DFT results

## EuRe2B6 (Immm)
r2SCAN results
density: 10.65 g/cm³
energy above competing phases: 55 meV/atom
cohesive energy: 6.45 eV/atom
states at Fermi level: 0.39 per eV per atom

## Cr1 Fe1 Sc1 Si2 (Cmme)
r2SCAN results
computed band gap: 0.0 eV

## Co1 P1 Zr2 (P21/m)
r2SCAN results
formation energy: -1.0 eV/atom

## Sr2MgWO6 (I4/m)
r2SCAN results
electronic permittivity by r2SCAN: 4.03

## rhombohedral CsGeBr3 (R3m), start: r²SCAN
GW (G0W0@r2SCAN) results
computed band gap: 2.2 eV

## B3 Ba5 Br1 O9 (C2221)
r2SCAN results
volume: 18 Å³/atom

## Ga2 Ni5 Zn1 (Pmm2)
r2SCAN results
formation energy: -0.3 eV/atom

## O6 Pb2 Re1 Tc1 (Fm-3m)
r2SCAN results
density: 10.37 g/cm³
energy above competing phases: 63 meV/atom
cohesive energy: 5.08 eV/atom

## Cd2 Si1 Te4 (I-42m)
HSE06 with spin-orbit coupling results
band gap with spin-orbit coupling in HSE06: 2.22 eV
spin splitting at the valence edge in HSE06: 0.000 meV
Rashba coefficient of the valence edge in HSE06: 0.08 eV Å
spin splitting at the conduction edge in HSE06: 2 meV
Rashba coefficient of the conduction edge in HSE06: 0.10 eV Å
share of the conduction edge's spins on one axis in HSE06: 50 %

## Fe2 La1 Si2 (I4/mmm)
r2SCAN results
volume: 17 Å³/atom

## Cl6 Fe1 Mn2 (P42/mnm)
a study of an altermagnet's splitting in HSE06 (with r2SCAN+U's k-mesh correction) results
remark: from a coarse k-mesh
mean altermagnetic splitting in HSE06: 0.093 eV

## As2 Au3 Na1 Rb2 (R-3m)
HSE06 results
computed least direct gap: 1.29 eV

## Be4 Cu1 Ti1 (Cmmm)
r2SCAN results
net magnetic moment: 0.0 μB/atom

## Re6BC3 (P-6m2)
r2SCAN results
shear modulus: 281 GPa
Young's modulus: 688 GPa

## Be1 Er1 O3 Rb1 (P63/mmc)
HSE06 results
remark: 4f levels left out
computed band gap: 5.0 eV

## Cu2ThSe4 (Cccm)
r2SCAN+rVV10 results
computed band gap: 0.0 eV

## TaReIr (P63/mmc)
r2SCAN results
density: 19.93 g/cm³
energy above competing phases: 305 meV/atom
cohesive energy: 7.81 eV/atom
states at Fermi level: 0.82 per eV per atom

## Lu4 O4 S1 Se1 (P2/m)
PBE results
formation energy: -3.1 eV/atom

## Na1 O6 W2 (Fm-3m)
r2SCAN results
formation energy: -2.3 eV/atom

## Ce1 Ir2 Si1 Zn1 (P4/nmm)
PBE results
net magnetic moment: 0.1 μB/atom

## Li1 Lu17 O32 Sr6 (Pm)
HSE06 results
computed band gap: 5.4 eV

## Cs2PbF6 (P63mc)
r2SCAN results
net magnetic moment: 0.0 μB/atom

## H1 Mn1 O2 (Cm)
LDA results
density: 4.29 g/cm³
expt.: H1 Mn1 O2 (manganite, P21/c): density = 4.335 g/cm³ (specific gravity)

## Al2 Cd1 S3 Se1 (Pc)
DD-r2SCANH with spin-orbit coupling results
excess of the least direct gap over the band gap by DD-r2SCANH: 0.03 eV